{"formula": "intermetallic Y₂Ir₃PdGa₄", "sg": "P4̄m2", "case": "neutral Pd on the Ir site (Pd_Ir) (4-fold site), periodic cell with 30 atoms", "xc": "HSE06", "density of states within about 0.4 eV of the Fermi level [states/eV per atom]": 0.467}
{"formula": "intermetallic Au₂Ag₃", "sg": "Immm", "case": "(001) surface plane, 7.2 Å thick film", "xc": "PBEsol", "work function [eV]": 4.34}
{"formula": "Ta3Nb8", "sg": "C2/m", "case": "(001) surface, 12.4 Å film", "xc": "r2SCAN+SOC", "density of states within about 0.2 eV of the Fermi level [states/eV per atom]": 1.250}
{"formula": "ZrGe₃O₈", "sg": "P2", "xc": "r²SCAN", "volume [Å³ per atom]": 9.9}
{"formula": "ordered Hg₀.₅Zn₀.₅C₂N₂S₂", "sg": "P1", "case": "As-for-S substitution (As_S), 1 out of 8", "xc": "r2SCAN+D3(BJ)-ATM", "remark": "doubtful: it relaxed to a cell whose proportions differ from the given one's by over 8%", "net spin moment of the cell [μB]": 1, "largest spin moment on one atom [μB]": 0.226}
{"formula": "intermetallic TiRu₆Al₅", "sg": "Cmmm", "case": "(010) surface plane, 19.0 Å thick film", "xc": "HSE06", "density of states within about 0.2 eV of the Fermi level [states/eV per atom]": 0.534}
{"formula": "ordered IrSbTe₀.₅S₀.₅", "sg": "P2₁", "xc": "r²SCAN", "formation energy [eV per atom]": -0.49}
{"formula": "YSc₃Sb₃Te", "sg": "Amm2", "xc": "HSE06", "density of states within about 0.4 eV of the Fermi level [states/eV per atom]": 0.252}
{"formula": "intermetallic Pd₆InBi₂", "case": "(10-10) film, thickness t ≈ 13 Å (ordered-cell indices)", "xc": "PBEsol", "lattice constant a [Å]": 3.231, "lattice constant b [Å]": 7.522, "mean distance to the nearest neighbour [Å]": 2.697, "height between the outermost atoms [Å]": 11.07}
{"formula": "gallium telluride Ga₂Te₃", "sg": "I4₁md", "case": "Ti-for-Ga substitution (Ti_Ga), 1 out of 12", "xc": "PBEsol", "remark": "doubtful", "substitution energy [eV]": -0.07}
{"formula": "intermetallic V₆Cr₅Al", "sg": "C2/m", "case": "Ti-for-vanadium substitution (Ti_V) (next to 1 Al, 7 Cr and 6 V), 1 out of 12", "xc": "LDA", "remark": "doubtful: it includes the strain energy of another functional's geometry", "substitution energy [eV]": 0.25}
{"formula": "wolframite-type GaTaO4", "sg": "P2/c", "case": "Ir substituting for Ga, 12.5% Ir", "xc": "HSE06", "lattice constant a [Å]": 4.586, "lattice constant b [Å]": 5.590, "lattice constant c [Å]": 4.990, "mean distance from the doped site to its 6 nearest neighbours [Å]": 2.034, "change in volume per atom [%]": 0.639}